According to r²SCAN, wurtzite MgSe (space group P63mc) (+1.5% uniaxial strain along [11-20]) has a volume per atom of 26.3 Å³ per atom.